First-principles data

crystal & system & functional & remark & ionization energy of occupied level 19, counted from the highest, degenerate levels grouped [eV] & ionization energy of occupied level 20, counted from the highest, degenerate levels grouped [eV] & ionization energy of occupied level 21, counted from the highest, degenerate levels grouped [eV] & ionization energy of occupied level 22, counted from the highest, degenerate levels grouped [eV] & ionization energy of occupied level 23, counted from the highest, degenerate levels grouped [eV] & ionization energy of occupied level 24, counted from the highest, degenerate levels grouped [eV] \\
\hline
gaseous RuCp(dmpd) & name: (cyclopentadienyl)(2,4-dimethylpentadienyl)ruthenium & G0W0@ωB97X-D3(BJ)//ωB97X-D3(BJ) & not checked against measurements & 16.9 & 17.5 & 17.9 & 18.5 & 21.6 & 22.3 \\